Simulation summary

Calculations on the gas-phase reaction Sc(SH)3 → Sc(SH)2 + SH with a collision-limit estimate on PBE0-D3(BJ) (remark: not checked against measurements) yield an upper limit of log10 k∞ (k∞ in s⁻¹) at 200 °C of -24.0, an upper limit of log10 k∞ (k∞ in s⁻¹) at 300 °C of -16.7 and an upper limit of log10 k∞ (k∞ in s⁻¹) at 400 °C of -11.6.